B3LYP-D4/C-PCM predicts that the second intermediate in the aqueous cleavage of the Si-H bond of Si(SiH3)(CH3)(OH)-H (a cluster model of silicon with carbon) by F⁻ (3 further explicit waters, etchant at 1 mol/L, associative path; at this point: with the bond broken and a new group on the center) has a Si-H distance (bond to the leaving group) of 3.458 Å, a Si-F distance (new bond) of 1.654 Å and an angle between the new bond and the bond to the leaving group of 89 degrees.
r²SCAN with semicore states predicts that an O atom (bonded to 4 In at 2.08 to 2.57 Å) in amorphous In-Ga-Zn-O (In:Ga:Zn = 3:1:1) (quenched structure 3, no defects) (remark: such values missed their lab check; a learned potential made the glass) has a quadrupole coupling C_Q of ¹⁷O of 2.74 MHz.
r²SCAN-D4//ωB97X-D3(BJ) predicts that the gas-phase dissociative electron attachment e⁻ + ZrMe4 → ZrMe3 + CH3⁻ (remark: not checked against measurements) has a thermochemical threshold energy at 0 K of 3.12 eV.
LAK on r²SCAN geometries gives an O atom (bonded to 4 In; 3.50 Å from the defect) at an O vacancy (charge +2; the missing O was bonded to 4 In; nearest metals In at 1.8 Å, In at 2.3 Å, In at 2.7 Å, In at 2.7 Å and In at 3.4 Å) in amorphous indium-zinc oxide (1:1 In:Zn) (remark: such values missed their lab check; a learned potential made the glass; the structure isn't a minimum in HSE06; includes a lasting rearrangement of the glass) a quadrupole coupling C_Q of ¹⁷O of -2.15 MHz.
r²SCAN+rVV10 gives a 5-layer stack of MoS2 in AbA BcB CaC AcA BaB stacking (atomic planes listed from the bottom, A/B/C for anions and a/b/c for cations) (remark: not checked against measurements) a conduction band minimum relative to the vacuum above (at K) of -4.439 eV, a share of the conduction band minimum on layer 1 from the bottom of 100 %, a share of the conduction band minimum on layer 2 from the bottom of 0.00 %, a share of the conduction band minimum on layer 3 from the bottom of 0.00 %, a share of the conduction band minimum on layer 4 from the bottom of 0.00 % and a share of the conduction band minimum on layer 5 from the bottom of 0.00 %.
optB88-vdW//rev-vdW-DF2 gives the dissociation of adsorbed CH2NH2 into adsorbed CH2 and NH2 on the Al-terminated Al3Ta(110) surface (remark: not checked against measurements) a reaction energy (each species adsorbed separately) of -0.74 eV.
PBEsol on r²SCAN+rVV10 geometries gives Be-doped anatase TiO2 with 1 Be substituting for Ti and 1 oxygen vacancy per 8 formula units (relaxed to zero stress, lowest-energy configuration sampled, SG P1, axes as in ideal anatase, a ≤ b) (remark: not checked against measurements) a mean Born effective charge of Ti along a of 5.77 e, a mean Born effective charge of Ti along b of 5.00 e, a mean Born effective charge of Ti along c of 5.17 e, a mean Born effective charge of Be along a of 2.35 e, a mean Born effective charge of Be along b of 2.47 e and a mean Born effective charge of Be along c of 2.88 e.
r²SCAN+rVV10 gives a freestanding Hf0.5Zr0.5O2 membrane with (111) faces and 8 cation layers, derived from the polar oIII polymorph (Pca2_1) (polar c axis, alternating Hf/Zr planes, 1 × (F⁻ added to the positive face, O → F on the negative face) per 45 Å² surface cell) (remark: not checked against measurements) a surface energy (mean of both faces, relative to the crystal and free HF and H2O at 0 K) of 1.06 J/m², an energy relative to the bulk monoclinic (P21/c) phase and free HF and H2O at 0 K of 226.0 meV per cation, an energy of the crystal that it was cut from relative to the bulk monoclinic (P21/c) phase of 38.7 meV per cation, an energy change from the bare film (per pair of charges put on the faces, taking up HF and giving off H2O, negative if favorable) of -3.957 eV, a vacuum level at the polarization's positive face minus that at its negative face of 0.71 eV and a change in ionisation energy from the bare film (from the bulk band edge, mean of both faces) of 0.11 eV.
DFT (r2SCAN) gives an O atom (bonded to 1 Ga and 3 Zn; 3.41 Å from the defect) at an O vacancy (charge +2; the missing O was bonded to 2 Ga and 1 Zn; nearest metals Ga at 1.9 Å, Ga at 2.0 Å, Zn at 2.2 Å, Zn at 3.1 Å and Ga at 3.2 Å) in amorphous gallium-zinc oxide (1:1 Ga:Zn) (remark: such values missed their lab check; a learned potential made the glass) a quadrupole coupling C_Q of ¹⁷O of 2.52 MHz and a field-gradient asymmetry η of 0.88.
DFT-PBEsol predicts that tungsten solute on a ruthenium site at an edge ⟨a⟩ dislocation on the basal plane of ruthenium metal in P63/mmc (dislocation with 1/3⟨11-20⟩ Burgers vector on the (0001) slip plane, line parallel to ⟨1-100⟩, supercell length 9.3 Å per defect along the line) (remark: the same calculation in r2SCAN missed its lab check in other metals) has a binding energy to the dislocation (positive if they attract) of 0.42 eV.
DFT (r2SCAN) predicts that the Se_Si-H_i complex in silicon-I (charge 0, C3v symmetry, atom: the defect's H, with 1 Si as neighbours) (remark: a nearby empty level may soften the modes too much) has a single-atom (Einstein) wavenumber (stiffest axis, with all other atoms held) of 1918 cm-1, a single-atom (Einstein) wavenumber (middle axis, with all other atoms held) of 796 cm-1 and a single-atom (Einstein) wavenumber (softest axis, with all other atoms held) of 796 cm-1.
r²SCAN+rVV10 gives aluminum-doped Hf0.5Zr0.5O2, monoclinic P21/c polymorph, 18.8% cation-site substitution, 4.69% of O sites vacant as compensation (stress-free, Hf13Zr13Al6O61 SQS supercell, one configuration) (remark: not checked against measurements) a shortest edge of the pseudocubic cell of 5.036 Å, a middle edge of the pseudocubic cell of 5.124 Å and a longest edge of the pseudocubic cell of 5.204 Å.
optB88-vdW//rev-vdW-DF2 gives a (111)-oriented surface of hafnium monosilicide in Pnma (outer planes as cut: Si/Hf/Hf/Si at depths of 0.0/0.3/0.6/0.9 Å, axes: 6.9 × 3.8 × 5.2 Å) (remark: not checked against measurements) a surface energy of 2.23 J/m².
CCSD(T)//ωB97X-D3(BJ) gives the electron-attachment-induced fragmentation of vapor-phase C3H6 into CH3CHCH⁻ and neutral H (parent molecule: propene) (remark: not checked against measurements) a thermochemical threshold energy at 0 K of 3.97 eV.
DFT (LDA) gives antipolar orthorhombic Pbca ZrO2 with a cerium cation fraction of 6.25% (in-plane lattice fixed to the polar phase's (111) plane at -3% biaxial strain, most stable orientation of this phase, one Zr30Ce2O64 special quasirandom structure) (remark: not checked against measurements) a shortest edge of the pseudocubic cell of 4.974 Å, a middle edge of the pseudocubic cell of 5.002 Å and a longest edge of the pseudocubic cell of 5.163 Å.
PBE0-D3(BJ) gives the gas-phase reaction WBr6 + H2O → WBr5(OH) + HBr a magnitude of the transition state's imaginary frequency of 209 cm-1, a O-H distance in the transition state (breaking bond) of 1.112 Å, a W-Br distance in the transition state (breaking bond) of 3.619 Å, a Br-H distance in the transition state (forming bond) of 1.761 Å and a W-O distance in the transition state (forming bond) of 2.101 Å.
ωB97M-V/SMD//B3LYP-D4 predicts that the aqueous oxidation of the Ge-H bond of Ge(GeH3)2F-H (a cluster model of germanium) by H2O2 (3 further explicit waters, etchant at 1 mol/L, multistep oxidation) (remark: this method missed its lab check; probably too high, as this functional overestimates saddles with a long O-O bond; ωB97M-V's barriers for Ge and SiGe are far above those from measured etch rates) has a Gibbs energy barrier at 25 °C (largest rise from the reactants or any minimum reached first) of 144.5 kJ/mol, a log10 of the Eyring rate per bond in s⁻¹ (25 °C, 1 mol/L of etchant) of -12.5 and a log10 of the second-order Eyring rate constant per bond in L mol⁻¹ s⁻¹ (25 °C, dilute limit) of -12.5.
hybrid DFT (HSE06) predicts that Ni on Ge's site in diamond-cubic Ge in Fd-3m (remark: a further charge may be stable; a charge may not be stable; this method missed its lab check) has a lowest stable charge of -2 e.
r²SCAN with semicore states gives an O atom (bonded to 1 In and 2 Ga at 1.83 to 2.38 Å) in a-InGaZnO4 model prepared by cooling at 270 K/ps (quenched structure 6, no defects) (remark: such values missed their lab check; a learned potential made the glass) a quadrupole coupling C_Q of ¹⁷O of 5.79 MHz.
ωB97M-V/SMD//B3LYP-D4 with no outer waters and a literature proton hydration energy gives the reaction [Ru(H2PO4)(H2O)5]²⁺ ⇌ [Ru(HPO4)(H2O)5]⁺ + H⁺ in aqueous solution (ligand, in any protonation state: phosphate) (remark: this method missed its lab check; the method's mean absolute error on like measurements is 4.1 log units) a pKa at 25 °C of -3.8 and a standard Gibbs energy of reaction at 25 °C of -21.6 kJ/mol.
PBEsol ΔSCF on r²SCAN+rVV10 geometries predicts that a C atom (bonded to 2 H and 2 C; one of 2 alike) of intact adsorbed butanal on dehydrated a-SiO2 surface carrying free OH groups (1.4 per nm²) alongside strained, exposed Si atoms (adsorbed at a surface density of 0.69 × 10¹⁴ per cm²) (remark: not checked against measurements; one small patch, and a learned potential made the glass; the surface is metastable, as it has a lower form; at best metastable, as a reacted form is lower) has a core-level C 1s binding-energy shift (relative to C bonded to 2 H and 2 C in gaseous butanal, 1.50 and 1.52 Å from its heavy neighbours) of 0.68 eV.
ωB97M-V//ωB97X-D3(BJ) gives the gas-phase dissociation TiH3(SH)⁻ → TiH2(SH) + H⁻ (remark: not checked against measurements) a dissociation energy at 0 K of 3.50 eV.
HSE06 on r²SCAN geometries predicts that an O atom (bonded to 4 In at 2.15 to 2.29 Å) in amorphous In-Ga-Zn-O (In:Ga:Zn = 10:1:1) (quenched structure 1, no defects) (remark: such values missed their lab check; a learned potential made the glass) has a quadrupole coupling C_Q of ¹⁷O of 1.20 MHz.
hybrid DFT (HSE06) predicts that interstitial H near the interface of HfO2/SiO2 on Si0.75Ge0.25(001) strained to Si (0.6 Å into the amorphous SiO2 from interface 4, the lower (001) face of Si0.75Ge0.25 against SiO2, bonded to 2 Si at charge +1, bonded to 1 Si at charge -1, Fermi level at the VBM of Si0.75Ge0.25, against H2 molecules) (remark: one site in one model; its depth differs with its charge; not checked against measurements) has a formation energy (charge +1) of 0.97 eV and a formation energy (charge -1) of 1.83 eV.
ωB97M-V without VV10//ωB97X-D3(BJ) predicts that gaseous c-C3F6 (name: hexafluorocyclopropane) has a dipole moment of 0.00 D and a mean static electronic polarizability of 6.06 Å³.
hybrid DFT (HSE06) gives the La_Hf-Vac_O complex in baddeleyite-type hafnium dioxide (3-fold Hf-coordinated O site, mean distance 2.08 Å, total magnetic moment 0 μB for q = -1 and 1 μB for q = -2) (remark: such values missed their lab check) a relaxation energy (charge -1, from the geometry of charge -2) of 0.81 eV, a Huang Rhys factor (charge -1, from the geometry of charge -2) of 20, an effective phonon energy (charge -1, along the -1/-2 configuration coordinate) of 32 meV and an effective phonon energy (charge -2, along the -1/-2 configuration coordinate) of 31 meV.
scalar-relativistic Hartree-Fock predicts that the isolated neutral Ru–Cs diatomic system (lowest-lying state found, measured from the free-atom dissociation limit) (remark: not checked against measurements) has an interaction energy (0.8 Å apart) of 681.2 eV, an interaction energy (0.9 Å apart) of 436.1 eV, an interaction energy (1 Å apart) of 284.1 eV, an interaction energy (1.1 Å apart) of 183.9 eV, an interaction energy (1.2 Å apart) of 120.3 eV and an interaction energy (1.3 Å apart) of 79.63 eV.
binary-encounter-Bethe (BEB) theory on Hartree-Fock orbitals with an ωB97M-V threshold predicts that gaseous Ni(CO)2 (name: dicarbonylnickel) (remark: not checked against measurements; its ionization threshold is unsure; Hartree-Fock's electronic state may differ from DFT's) has a peak total electron-impact ionization cross section of 8.68 Å² and an electron energy at the peak of the ionization cross section of 111 eV.
PBE0-D3(BJ)/SMD//B3LYP-D4 with no outer waters predicts that the aqueous equilibrium [Al(HO2)2(H2O)4]⁺ + HO2⁻ ⇌ [Al(HO2)3(H2O)3] + H2O (ligand, in any protonation state: peroxide) (remark: the same calculation in ωB97M-V/SMD missed its lab check; the method's mean absolute error on like measurements is 8.8 log units) has a log10 of the binding constant at 25 °C of 13.1.
r²SCAN-D4/SMD//B3LYP-D4 with no outer waters predicts that the aqueous conversion of [Ta(O2)3(H2O)2]⁻ (distorted dodecahedral, singlet, ligand bound by 6 O) to [Ta(H2O2)(O2)2(OH)2]⁻ (pentagonal bipyramidal, singlet, ligand bound by 4 O and 1 OH, protonated at O and coordinated O) (balanced by liquid water; ligand, in any protonation state: peroxide) (remark: not checked against measurements) has a standard Gibbs energy change at 25 °C of 8.7 kJ/mol.
r²SCAN+rVV10//rev-vdW-DF2 gives the decomposition SiI3CH2CHCH2* → SiI2CH2CHCH2* + I* over MnP-structured RhSi (011), Si termination, axes b < a < c (remark: the same calculation in rev-vdW-DF2 missed its lab check) an activation barrier from the adsorbed reactant of 0.96 eV and an energy of the transition state relative to the gas-phase reactant of -0.68 eV.
DFT (r2SCAN) gives Gd-doped wurtzite Ga0.75Sc0.25N with Gd on 2.08% of cation sites (stress-free, single Ga35Sc12GdN48 special quasirandom structure, lowest-barrier path found without constraints for polarization reversal in 48 formula units) (remark: not checked against measurements) a switching barrier of 89.4 meV per formula unit.